Simulation summary

r²SCAN+rVV10 run on perovskite BaTiO3 supercell of 8 formula units with 1 Ti replaced by W and 1 Ba removed, zero-stress geometry in R3m, lowest-energy atomic arrangement found, axes chosen so that a_pc ≤ b_pc ≤ c_pc (remark: not checked against measurements) finished: lattice constant a = 3.992 Å, lattice constant b = 3.992 Å, lattice constant c = 3.992 Å, volume per formula unit = 63.63 Å³, mean bond angle at the anions that join octahedra = 172.8 degrees, largest deviation of a cell angle from 90° = 0.1 degrees
PBEsol run on perovskite BaTiO3 with 1 K for Ba and 1 Nb for Ti per 8 formula units, solid solution modeled by a single SQS, zero applied stress, Cm space group, a ≤ b ≤ c in pseudocubic notation (remark: not checked against measurements) finished: lattice constant a = 3.993 Å, lattice constant b = 3.993 Å, lattice constant c = 3.997 Å, volume per formula unit = 63.72 Å³, mean bond angle at the anions that join octahedra = 172.7 degrees, largest deviation of a cell angle from 90° = 0.2 degrees
r²SCAN+rVV10 run on Mg/Ge co-substituted GaN in the layered hexagonal phase, kept flat, with cation-site fractions of 16.7% and 16.7%, respectively, zero stress, one Ga32Mg8Ge8N48 special quasirandom structure (SQS) (remark: not checked against measurements) finished: lattice constant a = 3.343 Å, lattice constant c = 4.571 Å
r²SCAN+rVV10 run on rocksalt MgO with 2 Hf_Mg and 2 V_Mg per 16 f.u., zero-stress geometry in C2/m, lowest-energy atomic arrangement found, axes chosen so that a_pc ≤ b_pc ≤ c_pc (remark: not checked against measurements) finished: lattice constant a = 4.152 Å, lattice constant b = 4.276 Å, lattice constant c = 4.276 Å, volume per formula unit = 18.98 Å³, largest deviation of a cell angle from 90° = 0.4 degrees
r²SCAN+rVV10 run on In-doped layered hexagonal GaN (8.33% of cation sites, layers held flat), in-plane cell vectors of the wurtzite phase's (0001) plane scaled by -1% biaxial strain, one special quasi-random Ga44In4N48 cell (remark: not checked against measurements) finished: lattice constant a = 3.175 Å, lattice constant c = 5.265 Å
PBEsol run on layered hexagonal (held flat) AlN with Zn on 16.7% of the cation sites and Si on 16.7% of the cation sites, clamped to the wurtzite phase's (0001) plane at +2% biaxial strain, one quasi-random Al32Zn8Si8N48 cell (remark: not checked against measurements) finished: lattice constant a = 3.167 Å, lattice constant c = 4.417 Å
r²SCAN run on layered hexagonal (held flat) GaN with Be on 4.17% of the cation sites and Ge on 4.17% of the cation sites, stress-free, one quasi-random Ga44Be2Ge2N48 cell (remark: not checked against measurements) finished: lattice constant a = 3.275 Å, lattice constant c = 4.782 Å
PBEsol run on layered hexagonal (held flat) AlN with B on 8.33% of the cation sites and Y on 8.33% of the cation sites, stress-free, one quasi-random Al40B4Y4N48 cell (remark: not checked against measurements) finished: lattice constant a = 3.316 Å, lattice constant c = 4.279 Å
PBEsol run on beryllium and tin co-doped zinc blende AlN, 16.7 at.% Be and 16.7 at.% Sn on the cation sublattice, zero stress, one Al32Be8Sn8N48 special quasirandom structure (SQS) (remark: not checked against measurements) finished: lattice constant a = 4.406 Å
PBEsol run on rock salt-type Al0.75Sc0.25N:Mg,Zr (8.33% Mg, 8.33% Zr, relative to all cations), zero stress, one Al28Sc12Zr4Mg4N48 special quasirandom structure (SQS) (remark: not checked against measurements) finished: lattice constant a = 4.249 Å
HSE06 run on In and Gd co-doped wurtzite AlN (8.33% and 8.33% of cation sites, respectively), zero stress, one Al40In4Gd4N48 special quasirandom structure (SQS) (remark: not checked against measurements) finished: lattice constant a = 3.201 Å, lattice constant c = 5.101 Å
r²SCAN+rVV10 run on anatase TiO2 with 1 Er for Ti and 1 interstitial H in 16 formula units, lowest arrangement found, stress-free, space group Pm, the ideal anatase cell's axes a ≤ b (remark: not checked against measurements) finished: lattice constant a = 3.796 Å, lattice constant b = 3.797 Å, lattice constant c = 9.695 Å, volume per formula unit = 34.93 Å³, largest deviation of a cell angle from 90° = 0.3 degrees
r²SCAN+rVV10 run on rock salt-type GaN:Zn,Sn (12.5% Zn, 12.5% Sn, relative to all cations), zero stress, one Ga36Zn6Sn6N48 special quasirandom structure (SQS) (remark: not checked against measurements) finished: lattice constant a = 4.278 Å
PBEsol run on SrTiO3/CaTiO3 superlattice (perovskite structure, (001) orientation), stacking 3/1, all stresses relaxed, Pmc2₁ structure, pc axes, a no longer than b (remark: not checked against measurements) finished: lattice constant a = 3.880 Å, lattice constant b = 3.880 Å, lattice constant c = 3.860 Å, volume per formula unit = 58.11 Å³, mean bond angle at the anions that join octahedra = 165.1 degrees, largest deviation of a cell angle from 90° = 0.1 degrees
HSE06 run on wurtzite ZnS with Mg on 33.3% of the cation sites, stress-free, one quasi-random Zn32Mg16S48 cell (remark: not checked against measurements) finished: lattice constant a = 3.898 Å, lattice constant c = 6.344 Å
LDA run on rock salt-type GaN:Mg,Ta (4.17% Mg, 2.08% Ta, relative to all cations), zero stress, one Ga45Mg2TaN48 special quasirandom structure (SQS) (remark: not checked against measurements) finished: lattice constant a = 4.194 Å
r²SCAN run on rock salt-type GaN:Li,Ta (16.7% Li, 16.7% Ta, relative to all cations), zero stress, one Ga32Li8Ta8N48 special quasirandom structure (SQS) (remark: not checked against measurements) finished: lattice constant a = 4.280 Å
HSE06 run on polar orthorhombic (Pca21) ZrO2 with Sr on 6.25% of the cation sites and W on 6.25% of the cation sites, zero stress, one Zr28Sr2W2O64 special quasirandom structure (SQS) (remark: not checked against measurements) finished: lattice constant a = 5.319 Å, lattice constant b = 5.090 Å, lattice constant c = 5.119 Å
r²SCAN run on CdSe (P63mc, #186), wurtzite phase finished: lattice constant a = 4.337 Å, lattice constant c = 7.075 Å
HSE06 run on wurtzite ZnO with Sc on 12.5% of the cation sites and compensating vacancies on 6.25% of the cation sites, stress-free, one quasi-random Zn39Sc6O48 cell finished: lattice constant a = 3.298 Å, lattice constant c = 5.139 Å
r²SCAN run on rock salt-type AlN:Be,Ti (4.17% Be, 4.17% Ti, relative to all cations), zero stress, one Al44Be2Ti2N48 special quasirandom structure (SQS) (remark: not checked against measurements) finished: lattice constant a = 4.047 Å
r²SCAN+rVV10 run on perovskite-phase BaZrO3 with 1 aluminum and 1 niobium co-substituted for zirconium in every 8 formula units, lowest arrangement found, stress-free, space group Pm-3m, pseudocubic axes a ≤ b ≤ c (remark: not checked against measurements) finished: lattice constant a = 4.145 Å, lattice constant b = 4.145 Å, lattice constant c = 4.145 Å, volume per formula unit = 71.19 Å³, mean bond angle at the anions that join octahedra = 180.0 degrees
LDA run on rock salt-type GaN:Mg,Sn (8.33% Mg, 8.33% Sn, relative to all cations), zero stress, one Ga40Mg4Sn4N48 special quasirandom structure (SQS) (remark: not checked against measurements) finished: lattice constant a = 4.228 Å
PBEsol run on Sr/Ti co-substituted GaN in the layered hexagonal phase, kept flat, with cation-site fractions of 4.17% and 4.17%, respectively, zero stress, one Ga44Sr2Ti2N48 special quasirandom structure (SQS) (remark: not checked against measurements) finished: lattice constant a = 3.354 Å, lattice constant c = 4.706 Å